DFT results

An In_Ag center in AgGaTe2 (silver gallium ditelluride) [I-42d, no. 122] (1 in 8) was studied in DFT (PBEsol), where its energy of substitution equals 1.09 eV.

An Au_Ta center in B-tantalum(V) oxide [C2/c, no. 15] (1 in 12) was studied in PET-OMAD-S+D3(BJ) (machine-learned potential), where its energy of substitution equals 11.39 eV.

A Sn_Al center in Ti6RuAlC4 [P-6m2, no. 187] (1 in 4) was studied in optB88-vdW (remark: doubtful: it includes the strain energy of another functional's geometry), where its energy of substitution equals -0.02 eV.

Within DFT (PBEsol), a Mg_Co center in orthorhombic cobalt diselenide [Pnnm, no. 58] (1 in 8) is found to have an energy of substitution of -0.26 eV.

Within PET-OMat-S (machine-learned potential), a W_Mo center (site 1 of 4) in TaMo3 [P4/mmm, no. 123] (1 in 24) is found to have an energy of substitution of 0.19 eV.

A Nb_Ni center in L12 Ni3Ge [Pm-3m, no. 221] (1 in 24) was studied in PET-OMat-S (machine-learned potential), where its energy of substitution equals 0.53 eV.

Within r²SCAN+rVV10, a Na_Ni center (14-fold site) in Ti3Ni4 [R-3, no. 148] (1 in 16) is found to have an energy of substitution of 2.78 eV.

A Ga_Al center in TiRhCuAl [F-43m, no. 216] (1 in 8) was studied in OFR2 (remark: doubtful: it includes the strain energy of another functional's geometry), where its energy of substitution equals 0.42 eV.

Within r²SCAN+SOC, Al substituting for Cd (site 2 of 2) in Ba2Cd2As3 [C2/m] (1 in 12) is found to have an energy of substitution of 0.15 eV.

Se substituting for S (site 3 of 4) in In5S7 [C2/m] (1 in 21) was studied in MS1 (remark: doubtful: it includes the strain energy of another functional's geometry), where its energy of substitution equals 0.15 eV.

A Mg_Ca center (8-fold site) in Ca2Ir2GaSi [P4mm, no. 99] (1 in 8) was studied in r2SCAN meta-GGA, where its energy of substitution equals 0.68 eV.

Ta substituting for Hf in HfGe2 [P3212] (1 in 9) was studied in r2SCAN meta-GGA, where its energy of substitution equals 0.57 eV.